First-principles data

DFT-LDA predicts that the (110) surface of Pb2SSe [P4mm] (9.2 Å film) has an electron affinity χ of 3.87 eV.
GGA-PBE gives the (100) face of ordered ZnS0.4Se0.4Te0.2 [I-4m2] (t_film = 6.1 Å) an electron affinity χ of 3.74 eV.
GGA-PBEsol predicts that the (110) face of ordered Sc0.5Al0.5N [P4/mmm] (t_film = 17.2 Å) has an electron affinity χ of 2.66 eV.
GGA-PBE gives the (100) face of TiWO5 [Pmn21] (t_film = 7.6 Å) an electron affinity χ of 4.64 eV.
HSE06 hybrid DFT predicts that the (0001) face of Te-I (t_film = 6.0 Å) has an electron affinity χ of 5.22 eV. Experiment gives Te (P3121) an electron affinity of 4.6 eV.
GGA-PBEsol predicts that the (100) face of ordered Sc0.6Al0.4N [C2/m] (t_film = 13.2 Å) has an electron affinity χ of 3.17 eV.
GGA-PBEsol gives the (001) surface of rock-salt ZnO [Fm-3m] (10.7 Å film) an electron affinity χ of 4.42 eV. Experimentally, ZnO (wurtzite, P63mc) has an electron affinity of 4.35 eV.
PBE0@PBE gives the (010) face of SnGe2N4 [P21/m] (t_film = 6.4 Å) an electron affinity χ of 4.94 eV.